Calculated properties

AuAgCs$_2$S$_2$ in P$\bar{6}$m2 / PET-MAD-S 1.6 (machine-learned potential) / formation energy -0.77 eV atom⁻¹
MnPdCoFe in I$\bar{4}$m2, keeping the FePtPdMn lattice / PBEsol / density of states within about 0.2 eV of the Fermi energy 0.936 states/eV per atom / Fermi velocity averaged over the Fermi surface 2.362 10⁵ m/s / spin polarization near the Fermi level -52.67 % / max. atomic spin moment m$_s$ 3.538 Bohr magnetons
PtTa in Pm$\bar{3}$m / r2SCAN / reflectivity at 589 nm 82.63 % / n at 589 nm 0.653 / imaginary part of the refractive index at 589 nm 3.508
Pb$_2$BaCs$_2$Te$_4$ in C2/m / r2SCAN (remark: doubtful: it includes the strain energy of another functional's geometry) / formation energy -1.11 eV atom⁻¹